Calculated properties

- amorphous In-Zn oxide (In:Zn = 1:5), Zn atom (neighbours O at 1.91, 1.93 and 1.98 Å; H at 1.80 Å; nearest metal Zn at 2.75 Å; 1.8 Å from the defect) at an O vacancy holding two H (charge +2; as one H on metal and a hydroxyl; the missing O was bonded to 4 Zn; nearest metals Zn at 1.7 Å, Zn at 2.0 Å, Zn at 2.2 Å, Zn at 2.6 Å and In at 3.1 Å): r2SCAN ΔSCF (remark: not checked against measurements; a learned potential made the glass; includes a lasting rearrangement of the glass; without the cell's charged background, about 0.2 eV higher per unit of positive charge) ΔBE(Zn 2p) relative to the Zn mean in the defect-free film 0.29 eV